Task: estimate the GGA-PBE result for Nb₂Ti₃N₅ in #139 (remark: doubtful: it includes the strain energy of another functional's geometry).
Answer: enthalpy of formation -1.63 eV per atom

Task: estimate the MACE-MPA-0 (machine-learned potential) result for ordered Zr₀.₂₅Ti₀.₇₅N in #123.
Answer: enthalpy of formation -1.72 eV per atom

Q: What does GGA-PBEsol give for Mg₆AsP₂Br₃ in #155?
A: The enthalpy of formation is -0.77 eV per atom.

Q: What does PW91 give for ordered Si₀.₅Ge₀.₅C₇ in #44 (remark: doubtful: it includes the strain energy of another functional's geometry)?
A: The enthalpy of formation is 0.54 eV per atom.

Q: What does SevenNet-0 (machine-learned potential) give for Nb₂YLaO₈ in #5?
A: The enthalpy of formation is -3.12 eV per atom.

Task: estimate the PET-OMAD-S (machine-learned potential) result for a two-dimensional (2D) nanosheet of Bi₂Sc₂As₃I₃ in #12 (1-layer) (remark: doubtful: it includes the strain energy of another functional's geometry).
Answer: enthalpy of formation -0.71 eV per atom

Task: estimate the GGA-PBE result for a two-dimensional (2D) nanosheet of Ge₂RhVTe₆.
Answer: enthalpy of formation -0.18 eV per atom

Task: estimate the SevenNet-0+D3(BJ) (machine-learned potential) result for GaSc₂N₃ in #71.
Answer: enthalpy of formation -1.50 eV per atom

Q: What does r²SCAN give for VMo₂WO₈ in #8 (remark: doubtful: it includes the strain energy of another functional's geometry)?
A: The enthalpy of formation is -2.10 eV per atom.

Q: What does PBEsol+D3(BJ) give for In2NSb in R3m (remark: doubtful: it includes the strain energy of another functional's geometry)?
A: The enthalpy of formation is 0.28 eV per atom.

Q: What does LDA give for a two-dimensional (2D) nanosheet of Sc₂Ge₂Se₅ in #164 (1-layer) (remark: doubtful: it includes the strain energy of another functional's geometry)?
A: The enthalpy of formation is -0.98 eV per atom.

Task: estimate the GGA-PBEsol result for In₃SbAs₂ in #36.
Answer: enthalpy of formation -0.14 eV per atom